Sc6TeO12 (No. 148), neutral Te vacancy, Te-rich by DFT (r2SCAN) → formation energy 11.1 eV
Sc3Fe2Si3 (No. 63), neutral Fe vacancy, Fe-rich by DFT (r2SCAN) → formation energy 1.4 eV
Sc5Se6 (No. 12), neutral Sc vacancy, 4h site at (0, 0.16, 0.5), Sc-rich conditions by DFT (r2SCAN) → formation energy 1.4 eV
BeCdSn2P4 (No. 82), neutral P vacancy, P-rich by DFT (r2SCAN) → formation energy 1.7 eV